r2SCAN+rVV10 run on t-phase HfO2 (space group P42/nmc) with 6.25 cation% Sr and 6.25 cation% W, stress-free, one quasi-random Hf28Sr2W2O64 cell (remark: the tetragonal cell is distorted, and is tetragonal only on average) finished: effective coordination number of O = 3.1, average length of bonds to O = 2.109 angstrom
HSE06 on r2SCAN geometries run on amorphous Ga-Zn oxide (Ga:Zn = 1:5), Zn atom (bonded to 4 O at 1.91 to 2.09 Å), defect-free, quenched sample 5 (remark: such values missed their lab check; a learned potential made the glass) finished: C_Q(⁶⁷Zn) = -25.5 MHz
r²SCAN run on excess Y atom dissolved in porous OSG (SiCOH) at two methyl groups per three Si, charge +1, mean over cells (remark: the glass is a bond-switching model; a saddle is unconfirmed) finished: Bader atomic charge of Y at the TS of the hop = 2.27 e, total spin moment at the transition state (TS) of the hop = 0.0 μ_B, distance between Y and the closest neighboring atom in the activated state of migration = 2.05 angstrom, strain energy of the glass at the transition state of migration = 11.56 eV
DD-r2SCAN run on zincite (zinc(II) oxide), N_{O}-Na_{Zn} pair, in its lowest form at each charge (remark: not checked against measurements) finished: lowest principal value of the elastic dipole tensor for q = -1, E_F = E_VBM (positive = expansive) = 4.7 eV, P_2 (principal elastic dipole components ordered P_1 ≤ P_2 ≤ P_3, positive = expansive), q = -1, E_F = E_VBM = 7.0 eV, largest elastic dipole eigenvalue at charge -1, Fermi energy at the valence-band maximum (positive if the lattice expands) = 7.0 eV